First-principles data

product adduct of MoOBr2 and Si(O)(OSiH3)3 resulting from the gas-phase reaction between MoO2Br2 and Si(OSiH3)3, doublet; second reactant: a molecular model of an E′ centre, which is a threefold Si with an unpaired electron; surface modeled: silica
functional: PBE0-D3(BJ)//ωB97X-D3(BJ)
remark: not checked against measurements
relative enthalpy at 298 K (vs. separated reactants): -319.3 kJ/mol

gas-phase dissociative ionization e⁻ + MoMe(CO)2 → Mo(CO)2 + CH3⁺ + 2 e⁻
functional: r²SCAN-D4//ωB97X-D3(BJ)
remark: not checked against measurements; a ground state's spin is unsure
thermodynamic energy threshold E_thr at 0 K: 12.62 eV

4H-SiC, Cl-on-C substitution (Cl(C)), 4H polytype, charge 0, spin 1/2, on the hexagonal site of C, about Cs symmetry, nucleus: C with 4 Si at 1.83 to 1.91 Å, 1.83 Å from the atom with the most spin, mean of 2 alike
functional: DD-PBE0 on HSE06 geometries
A_iso(¹³C): 25.0 MHz
axial component b of the carbon-13 hyperfine tensor (A∥ = a + 2b): 2.39 MHz
Voronoi spin population of the atom: 0.034 electrons

amorphous HfO2 MIM capacitor with W(110) electrodes, O atom (bonded to 4 Hf at 2.18 to 2.25 Å; 4.1 Å into the amorphous HfO2 from the electrode's outer plane) in a stack
functional: r²SCAN ΔSCF
remark: atoms' shifts narrowly missed their lab check; one small model of the interface; the stack has a lower, rebuilt form; the oxide's binding energies are probably too high
O 1s core-electron binding energy (CEBE) from the Fermi level, with one-line calibration to experiment: 530.92 eV

α-quartz SiO2 (space group P3221), Nb on Si's site, charge 0, spin 1/2, about C2 symmetry, nucleus: Nb with 4 O at 1.89 to 1.90 Å, part of the defect and with the most spin
functional: DD-PBE0 on HSE06 geometries
remark: transition-metal guests' couplings missed their lab check; the orbital term is left out, and may be large
A_dip(⁹³Nb) in the convention A∥ = A_iso + 2A_dip: 74.9 MHz

an O vacancy with added N near the interface of amorphous SiO2 on amorphous InGaZnO4, 3.3 Å into the amorphous InGaZnO4 from interface 1
functional: TASK
remark: one site in one model; shallow levels aren't counted; the passivant doesn't stay bonded at the defect; includes a wider rearrangement of the stack; its depth differs with its charge
preferred charge state for a Fermi level at the valence band top of amorphous InGaZnO4: 4 e
equilibrium charge state at E_F = E_C in a-InGaZnO4: -1 e

ligand exchange [Ti(OH)4(H2O)2] + C6H6O3 → [Ti(C6H5O3)(OH)3(H2O)] + 2 H2O in water, ligand, in any protonation state: maltolate
functional: ωB97M-V/C-PCM//B3LYP-D4 with no outer waters
remark: not checked against measurements, and ωB97M-V/SMD's mean absolute error on binding constants is 8.1 log units
decimal logarithm of the equilibrium constant K at 25 °C: 9.7

diffusion of the pair of substitutional Al and a vacancy on Ti sites along the Σ5 (310)[001] symmetric tilt grain boundary in rock-salt TiN
functional: DFT-r2SCAN
remark: not checked against measurements
segregation energy referenced to the identical defect in bulk TiN (negative values favor segregation): -0.21 eV

the reaction CH2CH2I* → C2H4* + I* on Ni(111)
functional: harmonic transition-state theory on rev-vdW-DF2
remark: this method missed its lab check on barriers; the saddle is mainly another motion than the bond's breaking
log10 of the forward rate constant in s⁻¹ at 200 °C: 11.5
log10 of the forward rate constant in s⁻¹ at 300 °C: 11.6
log10 of the forward rate constant in s⁻¹ at 400 °C: 11.7
lg(k_rev/s⁻¹) at 300 °C, site-normalised, unit coverages: -8.0

Al_ad on free-standing ML InSe
functional: rev-vdW-DF2
remark: such values missed their lab check
(2+/1+) thermodynamic transition level above the valence band edge: -0.63 eV
(2+/1+) thermodynamic transition level below the conduction band edge: 2.09 eV
absolute (+2/+1) transition level (vacuum level = 0): -6.78 eV

RhSi (space group P213), interstitial Si (Si(i)), Si-Si dumbbell interstitial at an Si site, most stable configuration found
functional: PBEsol + dilute-defect thermodynamics with r²SCAN vibrations
remark: not checked against measurements
log₁₀ of the thermal-equilibrium defect concentration per lattice site at 400 °C at exact stoichiometry: -39.1
log10 c_eq (per lattice site) at 400 °C, Rh-rich by 0.2 at.%: -44.4
log10 c_eq (per lattice site) at 400 °C, Si-rich by 0.2 at.%: -32.3

one Cl atom on free-standing pristine monolayer h-BN
functional: transition-state theory on RPBE-D3(0) on r²SCAN+rVV10 geometries
remark: not checked against measurements; bonds of the sheet break open; the atom probably desorbs more easily than it passes; rough, by a factor of ten or more; no tunnelling
decadic logarithm of the rate coefficient in s⁻¹ for surmounting the through-sheet barrier from the landing site at 25 °C: -134.6
decadic logarithm of the rate coefficient in s⁻¹ for surmounting the through-sheet barrier from the landing site at 400 °C: -53.4